[DD-r2SCANH with spin-orbit coupling] Ba2SiTe2S2 (P21/m): lowest direct band-to-band transition energy minus band gap in DD-r2SCANH = 0.28 eV
[DD-r2SCANH with spin-orbit coupling] Ba7Cl2F12 (P-6): lowest direct band-to-band transition energy minus band gap in DD-r2SCANH = 0.00 eV
[DD-r2SCANH with spin-orbit coupling] orthorhombic barium metagermanate: lowest direct band-to-band transition energy minus band gap in DD-r2SCANH = 0.05 eV
[DD-r2SCANH with spin-orbit coupling] cubic aluminium antimonide: lowest direct band-to-band transition energy minus band gap in DD-r2SCANH = 0.65 eV
[DD-r2SCANH with spin-orbit coupling] calcium metagermanate perovskite (Pnma): lowest direct band-to-band transition energy minus band gap in DD-r2SCANH = 0.07 eV